| compound | space group | functional | result |
|---|---|---|---|
| Ba2YCu5S6 | C2/m | r2SCAN+SOC | valence-band spin splitting Δ$_v$ 0.00 meV; spin-splitting parameter α of the valence band 0.00 eV Å; spin splitting of the conduction band 0.00 meV; conduction-band spin-splitting coefficient α 0.00 eV Å |
| NH$_4$HS$_2$O$_7$ | P2$_1$/c | r2SCAN+SOC | valence-band spin splitting Δ$_v$ 0.00 meV; spin-splitting parameter α of the valence band 0.00 eV Å; spin splitting of the conduction band 0.00 meV; conduction-band spin-splitting coefficient α 0.00 eV Å |
| Fr$_2$Se$_2$ | Immm | r2SCAN+SOC | valence-band spin splitting Δ$_v$ 0.00 meV; spin-splitting parameter α of the valence band 0.00 eV Å; spin splitting of the conduction band 0.00 meV; conduction-band spin-splitting coefficient α 0.00 eV Å |
| C12H17NS | P21 | r2SCAN+SOC | valence-band spin splitting Δ$_v$ 0.00 meV; spin splitting of the conduction band 0.00 meV |
| Nb$_2$TiO$_7$ | Cm | r2SCAN+SOC | valence-band spin splitting Δ$_v$ 0.00 meV; spin splitting of the conduction band 0.00 meV |
| ScBi$_2$O$_4$Cl | P4/mmm | r2SCAN+SOC | valence-band spin splitting Δ$_v$ 0.00 meV; spin-splitting parameter α of the valence band 0.00 eV Å; spin splitting of the conduction band 0.00 meV; conduction-band spin-splitting coefficient α 0.00 eV Å |
| BaPtAs$_2$O$_8$ | P$\bar{3}$ | r2SCAN+SOC | valence-band spin splitting Δ$_v$ 0.00 meV; spin-splitting parameter α of the valence band 0.00 eV Å; spin splitting of the conduction band 0.00 meV; conduction-band spin-splitting coefficient α 0.00 eV Å |
| Sb$_6$O$_5$F$_8$ | P1 | r2SCAN+SOC | valence-band spin splitting Δ$_v$ 0.00 meV; spin splitting of the conduction band 43 meV; conduction-band spin-splitting coefficient α 0.20 eV Å |